clean molybdenum (110) versus OH-terminated amorphous HfO2 (6.7 OH/nm²), initial uptake of tetrakis(dimethylamido)hafnium after the inhibitor butylphosphonic acid (100 Pa; a layer with a one-molecule gap in each cell wherever it stays), 10 Pa precursor partial pressure by transition-state theory on r2SCAN+rVV10 (no better than guessing on published processes) (remark: this method missed its lab check on sticking probabilities; first steps on ideal surfaces, not a film's selectivity; one patch of a glass that a learned potential made; this approach missed its lab check on selectivity; uptake on HfO2 may be too high; uptake on Mo(110) may be too low) -> log10(R_Mo(110)/R_HfO2) for uptake at 150 °C -51.3, log10(R_Mo(110)/R_HfO2) for uptake at 250 °C -42.5